When a surface Al atom (bonded to 3 N and F; 1.8 Å below the adsorbate-free surface's top heavy atom) beside intact adsorbed pyridine on F/AlN(0001) at θ = 0.75 F per surface Al (1.00 nm⁻² coverage) is calculated with r²SCAN+rVV10 (remark: the slab has an unscreened polarization field; a bond of the surface opens), the shortest Al–N bond length is 1.86 Å, the d$_{max}$(Al–N) is 1.92 Å and the length of the Al–F bond is 1.91 Å.